Task: estimate the r2SCAN+rVV10 result for the reaction [C4H9S]* + CoCp(CO)2 → [C4H9S]Co(C5H5)(CO)* + CO (CoCp(CO)2 = dicarbonyl(cyclopentadienyl)cobalt) at a full inhibitor layer of butanethiol (bound by BuSH → C4H9S* + ½ H2; 6.1 per nm²), less one molecule per cell, on pristine Cu(111) (1.48 nm² cell).
Answer: reacting Co–S bond distance at the saddle point 2.23 Å and reacting Co–C bond distance at the saddle point 2.97 Å